First-principles data

Calculations on the reaction O-H* + HfCpCl3 → O-Hf(C5H5)Cl2* + HCl (HfCpCl3 = trichloro(cyclopentadienyl)hafnium) at a full inhibitor layer of aniline (bound by aniline + OH* → C6H6N* + H2O; 4.2 per nm²), less one molecule per cell, on a-HfO2 (6.7 OH/nm²) (1.19 nm² cell, gas at 10 Pa) with transition-state theory on optB88-vdW//r2SCAN+rVV10 (remark: not checked against measurements; from a constrained structure, not a true saddle; one patch of a glass that a learned potential made; other bonds change too; the true top may be higher; with estimated vibrations) yield a log10 of the net rate per site in s⁻¹, ignoring competing reactions (150 °C) of -4.2, a log10 of the net rate per site in s⁻¹, ignoring competing reactions (250 °C) of -4.0 and a log10 of the net rate per site in s⁻¹, ignoring competing reactions (350 °C) of -3.8.